Calculated properties

Task: estimate the GGA-PBEsol result for a (101) film of YAuBi2 (about 8 Å thick ({112} on the underlying tetragonal axes), with Sn for the outermost Bi).
Answer: average nearest-neighbor distance 2.975 Å, distance between the outermost atomic planes 7.456 Å and nearest-neighbor distance between a substituted site and the rest of the film 2.705 Å

Q: What does GGA-PBEsol give for a (110) film of MnAl4 (about 9 Å thick ({210} on the underlying cubic axes), with Tl for the outermost Al)?
A: The average nearest-neighbor distance is 2.651 Å, the distance between the outermost atomic planes is 9.311 Å and the nearest-neighbor distance between a substituted site and the rest of the film is 2.968 Å.

Q: What does r²SCAN give for a (010)-oriented surface of Ti3C2N (Immm) (slab thickness = 10.6 Å)?
A: The average nearest-neighbor distance is 2.079 Å, the slab thickness d between the centres of the outermost atoms is 8.617 Å and the shortest interatomic distance is 1.999 Å.

Task: estimate the r²SCAN result for a (101)-oriented surface of Mg4SnSb (P4/mmm) (slab thickness = 11.8 Å).
Answer: average nearest-neighbor distance 2.878 Å, slab thickness d between the centres of the outermost atoms 9.582 Å and shortest interatomic distance 2.799 Å

Q: What does GGA-PBEsol give for a (001)-oriented surface of NaCl-type CeSb (slab thickness = 9.4 Å)?
A: The average nearest-neighbor distance is 3.091 Å, the slab thickness d between the centres of the outermost atoms is 6.422 Å and the shortest interatomic distance is 3.047 Å.

Task: estimate the r²SCAN result for a (101)-oriented surface of TiRu5Si4 (P4/mmm) (slab thickness = 5.8 Å).
Answer: average nearest-neighbor distance 2.385 Å, slab thickness d between the centres of the outermost atoms 4.965 Å and shortest interatomic distance 2.347 Å

Task: estimate the r²SCAN result for a (101)-oriented surface of FeCo3Ga2 (P4/mmm) (slab thickness = 5.4 Å).
Answer: average nearest-neighbor distance 2.391 Å, slab thickness d between the centres of the outermost atoms 4.677 Å and shortest interatomic distance 2.348 Å

Q: What does r²SCAN give for a (10-10)-oriented surface of Ba2Cu6P3 (P-62m) (slab thickness = 6.7 Å)?
A: The average nearest-neighbor distance is 2.455 Å, the slab thickness d between the centres of the outermost atoms is 4.459 Å and the shortest interatomic distance is 2.251 Å.

Q: What does r²SCAN give for a (100)-oriented surface of Ce2Pd2Pb (P4/mbm) (slab thickness = 11.7 Å)?
A: The average nearest-neighbor distance is 2.874 Å, the slab thickness d between the centres of the outermost atoms is 10.15 Å and the shortest interatomic distance is 2.772 Å.

Q: What does r²SCAN give for a (11-20)-oriented surface of SrCaZn2Si2 (P-3m1) (slab thickness = 6.3 Å)?
A: The average nearest-neighbor distance is 2.615 Å, the slab thickness d between the centres of the outermost atoms is 4.508 Å and the shortest interatomic distance is 2.344 Å.

Task: estimate the r²SCAN result for a (110)-oriented surface of BaSr3Zn2 (P4mm) (slab thickness = 5.5 Å).
Answer: average nearest-neighbor distance 3.203 Å, slab thickness d between the centres of the outermost atoms 3.187 Å and shortest interatomic distance 3.174 Å

Q: What does r²SCAN give for the (010) surface of Sn2Te5 (C2/m) (6.4 Å film)?
A: The average nearest-neighbor distance is 2.856 Å, the slab thickness d between the centres of the outermost atoms is 5.379 Å and the shortest interatomic distance is 2.781 Å.

Q: What does GGA-PBEsol give for a (100)-oriented surface of BaMgBi2 (P4/nmm) (slab thickness = 4.7 Å)?
A: The average nearest-neighbor distance is 3.039 Å, the slab thickness d between the centres of the outermost atoms is 2.061 Å and the shortest interatomic distance is 2.861 Å.

Q: What does GGA-PBEsol give for a (100) film of NbRh5 (about 8 Å thick, with Hf for the outermost Nb)?
A: The average nearest-neighbor distance is 2.639 Å, the distance between the outermost atomic planes is 5.870 Å and the nearest-neighbor distance between a substituted site and the rest of the film is 2.694 Å.

Q: What does r²SCAN give for a (10-10)-oriented surface of Mg7In2 (P-31m) (slab thickness = 9.5 Å)?
A: The average nearest-neighbor distance is 3.124 Å, the slab thickness d between the centres of the outermost atoms is 7.826 Å and the shortest interatomic distance is 3.116 Å.

Task: estimate the HSE06 result for a (111)-oriented surface of Tl2PtCl6 (Fm-3m) (slab thickness = 22.4 Å).
Answer: average nearest-neighbor distance 2.569 Å, slab thickness d between the centres of the outermost atoms 19.92 Å and shortest interatomic distance 2.313 Å